First-principles data

Formula	Space group	System	Functional	Remark	Substitution energy [eV]
Ga7AlN8	Cm	P substituting for N (site 2 of 6), 1 in 24	r2SCAN	-	2.42
bcc Fe	Im-3m	Mo substituting for Fe, 1 in 32	MACE-MPA-0 (machine-learned potential)	-	0.16
ZnSnSi2O7	C2, monoclinic	substitutional B impurity at the Si site (B_{Si}), 1 in 6	r²SCAN+rVV10	doubtful: it includes the strain energy of another functional's geometry	4.17
CdSnP2	R3m	Ag substituting for Cd, 1 in 7	PBEsol	-	0.66
Ge3Si3N8	C2	Ga substituting for Si (site 2 of 2), 1 in 6	MACE-MPA-0 (machine-learned potential)	-	2.10
CoPtSi4	R-3m, rhombohedral	substitutional Fe impurity at the Co site (Fe_{Co}), 1 in 4	r2SCAN	-	0.66
hexagonal ZnTe	P6_3mc, hexagonal	substitutional Bi impurity at the Te site (Bi_{Te}), 1 in 18	PBEsol	-	1.89
BeGeAs2	R3m, rhombohedral	substitutional Ga impurity at the Be site (Ga_{Be}), 1 in 7	PET-MAD-S 1.6 (machine-learned potential)	-	-0.15
MgRh6P4	P-6m2, hexagonal	substitutional As impurity at the P site (As_{P}) (9-fold site), 1 in 12	MACE-MPA-0 (machine-learned potential)	-	0.60
TaWS4	P-6m2, hexagonal	substitutional As impurity at the S site (As_{S}) (next to 3 Ta), 1 in 16	PET-OMat-S (machine-learned potential)	doubtful: it includes the strain energy of another functional's geometry	2.19
TaN	P-62m, hexagonal	substitutional Zr impurity at the Ta site (Zr_{Ta}) (3-fold site), 1 in 18	PBEsol	-	-0.89
Cd2SeSO8	Pm, monoclinic	substitutional In impurity at the Cd site (In_{Cd}) (site 2 of 2), 1 in 4	r2SCAN	doubtful: it includes the strain energy of another functional's geometry	0.89
SiC	P3m1, trigonal	substitutional P impurity at the C site (P_{C}) (site 5 of 5), 1 in 20	PET-OMat-S (machine-learned potential)	-	1.75
GeCrTe3	-	substitutional Sb impurity at the Ge site (Sb_{Ge}) in a sheet, 1 in 6	PBEsol	-	0.32
cubic In2Ge2O7	-	substitutional Pb impurity at the In site (Pb_{In}), 1 in 8	PBEsol	doubtful: it includes the strain energy of another functional's geometry	2.13
TaMoSe4	P-6m2, hexagonal	substitutional Bi impurity at the Se site (Bi_{Se}) (next to 3 Ta), 1 in 16	PET-OMAD-S (machine-learned potential)	doubtful: it includes the strain energy of another functional's geometry	1.91
ordered GeS1.5Se0.5	-	substitutional Te impurity at the S site (Te_{S}) (site 2 of 3) in a sheet, 1 in 18	PET-MAD-S 1.6 (machine-learned potential)	-	0.77
ordered Hf0.75Zr0.25O2	Pmm2, orthorhombic	substitutional In impurity at the Hf site (In_{Hf}) (site 1 of 2), 1 in 6	PBE	doubtful: it includes the strain energy of another functional's geometry	8.15
Co3NiSi8	Cmmm	Au substituting for Co (site 2 of 2), 1 in 6	PET-OMat-S (machine-learned potential)	-	2.05
W5Ge4Si6	P1	As substituting for Ge (site 4 of 4), 1 in 8	PET-OMAD-S (machine-learned potential)	-	0.29
Sn2SeS3	R-3m	Te substituting for S, 1 in 12	PET-OMat-S (machine-learned potential)	-	0.61
Pd3Ni4Ge4Si	Fmm2, orthorhombic	substitutional Co impurity at the Pd site (Co_{Pd}) (site 1 of 2), 1 in 6	MACE-MPA-0 (machine-learned potential)	-	0.97
Al4C3	C2/m, monoclinic	substitutional Zn impurity at the Al site (Zn_{Al}) (site 1 of 2), under +1.2% of biaxial strain in the (11-20) plane, 1 in 16	PBE	-	2.57
Al3Sb2As	P3m1	Sn substituting for Al (next to 1 As and 3 Sb), 1 in 12	PBEsol	-	0.99